DFT results

Crystal & System & Functional & Remark & Core-level Ir 4f7/2 binding energy (from the Fermi level, calibrated to one measured line) [eV] & Core-level Ir 4f7/2 binding-energy shift (relative to the substrate's own line) [eV] & Initial-state part of the Ir 4f7/2 shift (relative to the substrate's own line) [eV] & Final-state (screening) part of the Ir 4f7/2 shift (relative to the substrate's own line) [eV] \\
\hline
Ir(111), with a quarter layer of O in fcc hollows (2×2) & surface Ir atom (bonded to 9 Ir, and to O of the adsorbate; 1.2 Å below the adsorbate-free surface's top heavy atom) beside reacted HCHO (split into CHO (on Ir and O) and H (on Ir)), coverage 0.98 per nm² & r2SCAN ΔSCF on r2SCAN+rVV10 geometries & other products may be lower & 60.61 & -0.20 & -0.24 & 0.04 \\